Q: What does r2SCAN+SOC give for electron carriers in SrZrSi2O7 (P21/c, monoclinic) (remark: The electrons are so heavy that they may hop rather than move in bands, which the calculation assumes)?
A: The Seebeck coefficient at 300 K and a carrier concentration of 1e+18 cm⁻³ is -701 μV K⁻¹, the Seebeck coefficient at 300 K and a carrier concentration of 1e+19 cm⁻³ is -503 μV K⁻¹, the Seebeck coefficient at 300 K and a carrier concentration of 1e+20 cm⁻³ is -305 μV K⁻¹ and the Seebeck coefficient at 300 K and a carrier concentration of 1e+21 cm⁻³ is -111 μV K⁻¹.